First-principles data

HSE run on α-aluminium oxide, magnesium–nitrogen complex (Mg_Al–N_O), charge -1, spin 1/2, about C1 symmetry, nucleus: Al with 5 O at 1.88 to 1.97 Å and 1 N at 1.96 Å, 1.96 Å from the atom with the most spin (remark: the isotropic part lacks core polarization) finished: smallest-magnitude principal value of the ²⁷Al hyperfine tensor = -11.3 MHz, intermediate-magnitude principal component of A(²⁷Al) = -16.0 MHz, largest-magnitude principal value of the ²⁷Al hyperfine tensor = -16.1 MHz